First-principles data

cobalt disilicide (CoSi2) (Fm-3m), isolated 0.51 nm thick (111) slab, 5-atomic-layer slab with two Si-terminated surfaces, each cleaved 1.53 Å above the underlying Si layer by r²SCAN => relaxed interlayer spacing d_1,2 (layers numbered from the top) 1.359 Å, relaxed interlayer spacing d_2,3 (layers numbered from the top) 0.922 Å, relaxed interlayer spacing d_3,4 (layers numbered from the top) 0.922 Å
cobalt aluminide (CoAl) (Pm-3m), isolated 4.99 nm thick (110) slab, 25-atomic-layer-thick film by PBEsol => relaxed interlayer spacing d_1,2 (layers numbered from the top) 2.012 Å, relaxed interlayer spacing d_2,3 (layers numbered from the top) 1.991 Å, relaxed interlayer spacing d_3,4 (layers numbered from the top) 1.996 Å
molybdenum phosphide (MoP) (P-6m2), isolated 2.39 nm thick (0001) slab, 15 atomic planes thick, molybdenum outermost on each side by r²SCAN => relaxed interlayer spacing d_1,2 (layers numbered from the top) 1.392 Å, relaxed interlayer spacing d_2,3 (layers numbered from the top) 1.685 Å, relaxed interlayer spacing d_3,4 (layers numbered from the top) 1.574 Å
titanium nitride (TiN) (Fm-3m), isolated 0.64 nm thick (100) slab, thickness: 3 atomic layers, adsorbate: N (ordered, top side only), coverage: 5.6 atoms/nm² by r²SCAN (remark: the adsorbed layer is unstable against desorbing as molecules) => relaxed interlayer spacing d_1,2 (layers numbered from the top) 2.124 Å, relaxed interlayer spacing d_2,3 (layers numbered from the top) 2.089 Å
iridium (Ir) (Fm-3m), isolated 0.68 nm thick (110) slab, 5-atomic-layer-thick film by r²SCAN (remark: magnetic here, unlike the bulk, perhaps spuriously) => relaxed interlayer spacing d_1,2 (layers numbered from the top) 1.138 Å, relaxed interlayer spacing d_2,3 (layers numbered from the top) 1.450 Å, relaxed interlayer spacing d_3,4 (layers numbered from the top) 1.450 Å
rhodium (Rh) (Fm-3m), isolated 0.66 nm thick (111) slab, thickness: 3 atomic layers, adsorbate: Cl (ordered, top side only), coverage: 8 atoms/nm² by r²SCAN => relaxed interlayer spacing d_1,2 (layers numbered from the top) 2.140 Å, relaxed interlayer spacing d_2,3 (layers numbered from the top) 2.155 Å
CuAl2 (I4/mcm), free-standing 0.71 nm thick (110) film, 7 atomic layers, both faces Al-terminated and cut 0.77 Å above the next Cu layer by r²SCAN => relaxed interlayer spacing d_1,2 (layers numbered from the top) 0.517 Å, relaxed interlayer spacing d_2,3 (layers numbered from the top) 0.686 Å, relaxed interlayer spacing d_3,4 (layers numbered from the top) 1.418 Å
Pt (Fm-3m), free-standing 1.81 nm thick (111) film, 8 atomic layers by PBEsol => relaxed interlayer spacing d_1,2 (layers numbered from the top) 2.279 Å, relaxed interlayer spacing d_2,3 (layers numbered from the top) 2.248 Å, relaxed interlayer spacing d_3,4 (layers numbered from the top) 2.251 Å
nickel monoaluminide (NiAl) (Pm-3m), isolated 1.21 nm thick (110) slab, thickness: 6 atomic layers, adsorbate: Cl (ordered, top side only), coverage: 8.6 atoms/nm² by r²SCAN => relaxed interlayer spacing d_1,2 (layers numbered from the top) 1.971 Å, relaxed interlayer spacing d_2,3 (layers numbered from the top) 2.044 Å, relaxed interlayer spacing d_3,4 (layers numbered from the top) 2.032 Å
Ta (Im-3m), free-standing 1.87 nm thick (110) film, 8 atomic layers by r²SCAN => relaxed interlayer spacing d_1,2 (layers numbered from the top) 2.229 Å, relaxed interlayer spacing d_2,3 (layers numbered from the top) 2.340 Å, relaxed interlayer spacing d_3,4 (layers numbered from the top) 2.336 Å
molybdenum disilicide (MoSi2) (I4/mmm), isolated 1.78 nm thick (101) slab, 18 atomic layers, Si termination top and bottom, bulk-truncated d_12(Si–Mo) = 0.99 Å by r²SCAN => relaxed interlayer spacing d_1,2 (layers numbered from the top) 0.894 Å, relaxed interlayer spacing d_2,3 (layers numbered from the top) 0.899 Å, relaxed interlayer spacing d_3,4 (layers numbered from the top) 0.981 Å
vanadium disilicide (VSi2) (P6222), isolated 0.74 nm thick (10-10) slab, 11-atomic-layer slab with two Si-terminated surfaces, each cleaved 0.64 Å above the underlying Si layer by r²SCAN => relaxed interlayer spacing d_1,2 (layers numbered from the top) 0.532 Å, relaxed interlayer spacing d_2,3 (layers numbered from the top) 0.627 Å, relaxed interlayer spacing d_3,4 (layers numbered from the top) 0.640 Å
scandium trialuminide (Al3Sc) (Pm-3m), isolated 0.61 nm thick (100) slab, 3 atomic planes thick, aluminum outermost on each side by r²SCAN => relaxed interlayer spacing d_1,2 (layers numbered from the top) 2.060 Å, relaxed interlayer spacing d_2,3 (layers numbered from the top) 2.060 Å
tungsten disilicide (WSi2) (I4/mmm), isolated 0.68 nm thick (110) slab, thickness: 3 atomic layers, adsorbate: F (ordered, top side only), coverage: 5.6 atoms/nm² by r²SCAN (remark: magnetic here, unlike the bulk, perhaps spuriously) => relaxed interlayer spacing d_1,2 (layers numbered from the top) 2.283 Å, relaxed interlayer spacing d_2,3 (layers numbered from the top) 2.265 Å
nickel disilicide (NiSi2) (Fm-3m), isolated 0.62 nm thick (111) slab, 6 atomic layers, Si termination top and bottom, bulk-truncated d_12(Si–Ni) = 0.78 Å, ordered N adatoms (8 nm⁻²) on the top face only by r²SCAN (remark: the adsorbed layer is unstable against desorbing as molecules) => relaxed interlayer spacing d_1,2 (layers numbered from the top) 1.100 Å, relaxed interlayer spacing d_2,3 (layers numbered from the top) 0.810 Å, relaxed interlayer spacing d_3,4 (layers numbered from the top) 1.504 Å
W (Im-3m), free-standing 1.19 nm thick (111) film, 13 atomic layers by r²SCAN => relaxed interlayer spacing d_1,2 (layers numbered from the top) 0.729 Å, relaxed interlayer spacing d_2,3 (layers numbered from the top) 0.714 Å, relaxed interlayer spacing d_3,4 (layers numbered from the top) 1.046 Å
ruthenium aluminide (RuAl) (Pm-3m), isolated 2.95 nm thick (110) slab, thickness: 14 atomic layers, adsorbate: F (ordered, top side only), coverage: 7.9 atoms/nm² by r²SCAN (remark: magnetic here, unlike the bulk, perhaps spuriously) => relaxed interlayer spacing d_1,2 (layers numbered from the top) 2.077 Å, relaxed interlayer spacing d_2,3 (layers numbered from the top) 2.098 Å, relaxed interlayer spacing d_3,4 (layers numbered from the top) 2.117 Å
ZrN (Fm-3m), free-standing 0.65 nm thick (110) film, 4 atomic layers by r²SCAN (remark: magnetic here, unlike the bulk, perhaps spuriously) => relaxed interlayer spacing d_1,2 (layers numbered from the top) 1.482 Å, relaxed interlayer spacing d_2,3 (layers numbered from the top) 1.729 Å, relaxed interlayer spacing d_3,4 (layers numbered from the top) 1.482 Å
ruthenium (Ru) (P63/mmc), isolated 1.76 nm thick (11-20) slab, 13-atomic-layer-thick film by r²SCAN (remark: magnetic here, unlike the bulk, perhaps spuriously) => relaxed interlayer spacing d_1,2 (layers numbered from the top) 1.258 Å, relaxed interlayer spacing d_2,3 (layers numbered from the top) 1.341 Å, relaxed interlayer spacing d_3,4 (layers numbered from the top) 1.373 Å
TiSi2 (Fddd), free-standing 1.7 nm thick (001) film, with a the shortest axis and c the longest, 8 atomic layers, with 5.1 H atoms/nm² adsorbed in an ordered layer on the top face by r²SCAN => relaxed interlayer spacing d_1,2 (layers numbered from the top) 2.132 Å, relaxed interlayer spacing d_2,3 (layers numbered from the top) 2.142 Å, relaxed interlayer spacing d_3,4 (layers numbered from the top) 2.130 Å
titanium aluminide (TiAl) (P4/mmm), isolated 0.42 nm thick (110) slab, 3-atomic-layer film, symmetric Al termination, indexed in the four-atom cell setting by r²SCAN => relaxed interlayer spacing d_1,2 (layers numbered from the top) 1.337 Å, relaxed interlayer spacing d_2,3 (layers numbered from the top) 1.337 Å
titanium trialuminide (Al3Ti) (I4/mmm), isolated 0.79 nm thick (101) slab, D022 structure, 9 atomic layers, both faces Al-terminated and cut 0.87 Å above the next Al layer by r²SCAN => relaxed interlayer spacing d_1,2 (layers numbered from the top) 0.710 Å, relaxed interlayer spacing d_2,3 (layers numbered from the top) 0.861 Å, relaxed interlayer spacing d_3,4 (layers numbered from the top) 0.938 Å
NbP (I41md), free-standing 0.5 nm thick (100) film, 3 atomic layers by r²SCAN (remark: magnetic here, unlike the bulk, perhaps spuriously) => relaxed interlayer spacing d_1,2 (layers numbered from the top) 1.610 Å, relaxed interlayer spacing d_2,3 (layers numbered from the top) 1.610 Å
Cu (Fm-3m), free-standing 1.77 nm thick (110) film, 14 atomic layers by r²SCAN => relaxed interlayer spacing d_1,2 (layers numbered from the top) 1.141 Å, relaxed interlayer spacing d_2,3 (layers numbered from the top) 1.322 Å, relaxed interlayer spacing d_3,4 (layers numbered from the top) 1.251 Å
TiSi (Pnma), free-standing 0.73 nm thick (010) film, 4 atomic layers by r²SCAN => relaxed interlayer spacing d_1,2 (layers numbered from the top) 1.761 Å, relaxed interlayer spacing d_2,3 (layers numbered from the top) 1.853 Å, relaxed interlayer spacing d_3,4 (layers numbered from the top) 1.761 Å
cobalt monosilicide (CoSi) (P213), isolated 1.31 nm thick (100) slab, 24 layers of atoms, each face ending in cobalt and silicon, cut 0.87 Å above the Co/Si layer beneath by r²SCAN (remark: magnetic here, unlike the bulk, perhaps spuriously) => relaxed interlayer distance between layers 1 and 2 from the top (negative because their order is reversed) -0.023 Å, relaxed interlayer spacing d_2,3 (layers numbered from the top) 0.610 Å, relaxed interlayer spacing d_3,4 (layers numbered from the top) 0.262 Å
tungsten carbide (WC) (P-6m2), isolated 0.76 nm thick (10-10) slab, C-terminated upper face, dissimilar lower face, 6 atomic layers by r²SCAN (remark: magnetic here, unlike the bulk, perhaps spuriously) => relaxed interlayer spacing d_1,2 (layers numbered from the top) 0.618 Å, relaxed interlayer spacing d_2,3 (layers numbered from the top) 1.704 Å, relaxed interlayer spacing d_3,4 (layers numbered from the top) 0.838 Å
nickel monosilicide (NiSi) (Pnma), isolated 0.84 nm thick (001) slab, 12 atomic layers, Si termination top and bottom, bulk-truncated d_12(Si–Ni) = 0.59 Å by r²SCAN => relaxed interlayer spacing d_1,2 (layers numbered from the top) 0.429 Å, relaxed interlayer spacing d_2,3 (layers numbered from the top) 0.624 Å, relaxed interlayer spacing d_3,4 (layers numbered from the top) 0.508 Å
AlIr (Pm-3m), isolated 0.64 nm thick (110) slab, thickness: 3 atomic layers, adsorbate: H (ordered, top side only), coverage: 7.9 atoms/nm² by r²SCAN => relaxed interlayer spacing d_1,2 (layers numbered from the top) 2.129 Å, relaxed interlayer spacing d_2,3 (layers numbered from the top) 2.118 Å
TaN (P-6m2), free-standing 1.3 nm thick (0001) film, 9 atomic layers, both faces Ta-terminated by r²SCAN (remark: magnetic here, unlike the bulk, perhaps spuriously) => relaxed interlayer spacing d_1,2 (layers numbered from the top) 1.470 Å, relaxed interlayer spacing d_2,3 (layers numbered from the top) 1.417 Å, relaxed interlayer spacing d_3,4 (layers numbered from the top) 1.450 Å
rhodium silicide (RhSi) (P213), isolated 0.81 nm thick (111) slab, 12 atomic layers thick, inequivalent surfaces, Rh termination on top, cleaved 0.81 Å above the next Si plane by r²SCAN => relaxed interlayer spacing d_1,2 (layers numbered from the top) 0.633 Å, relaxed interlayer spacing d_2,3 (layers numbered from the top) 0.810 Å, relaxed interlayer spacing d_3,4 (layers numbered from the top) 0.892 Å
niobium (Nb) (Im-3m), isolated 0.5 nm thick (100) slab, 3-atomic-layer-thick film by r²SCAN => relaxed interlayer spacing d_1,2 (layers numbered from the top) 1.441 Å, relaxed interlayer spacing d_2,3 (layers numbered from the top) 1.441 Å